Computed values

As measured, Pb0.5Sr0.5TiO3 (alloy) has a refractive index of 2.27 (film, at 532 nm). Calculations on SrPbTi2O6 (Fm-3m) with PBE yield a mean electronic relative permittivity of 7.437, a long-wavelength refractive index (mean over directions) of 2.727 and a birefringence (extraordinary less ordinary index) of 0.000.